{"formula": "Y2CuTiO6", "sg": "P-6m2, No. 187", "xc": "r2SCAN+U", "remark": "the magnetic order is undecided", "net spin moment [μB per atom]": 0.12}
{"formula": "As4S4·2H2O", "sg": "C2, No. 5", "xc": "r2SCAN+D4", "ΔE_f [eV atom⁻¹]": -0.49}